crystal	symmetry	case	method	remark	result
HfZrO4	Pc	C on O's site next to Ga on Hf's site, polar orthorhombic phase, Hf and Zr in alternate (001) planes, charge -3, on the O site with 2 Hf at 2.12 to 2.24 Å and 2 Zr at 2.15 to 2.26 Å	r2SCAN meta-GGA	such values missed their lab check, which had only other elements	initial-state Zr 3d binding-energy shift from the perfect crystal (one atom 2.6 Å from the defect's centre) -1.33 eV; initial-state Zr 3d binding-energy shift from the perfect crystal (one atom 2.8 Å from the defect's centre) -1.14 eV; initial-state Hf 4f binding-energy shift from the perfect crystal (one atom 2.8 Å from the defect's centre) -1.13 eV; initial-state Zr 3d binding-energy shift from the perfect crystal (one atom 3.8 Å from the defect's centre) -0.61 eV; initial-state Zr 3d binding-energy shift from the perfect crystal (one atom 4.0 Å from the defect's centre) -0.59 eV
monoclinic ZrO2	P21/c	Ga on Zr's site next to Ti on Zr's site, charge -1	r2SCAN meta-GGA	such values missed their lab check, which had only other elements	initial-state Zr 3d binding-energy shift from the perfect crystal (one atom 2.9 Å from the defect's centre) -0.20 eV; initial-state Zr 3d binding-energy shift from the perfect crystal (one atom 4.8 Å from the defect's centre) -0.28 eV; initial-state Zr 3d binding-energy shift from the perfect crystal (one atom 5.5 Å from the defect's centre) -0.32 eV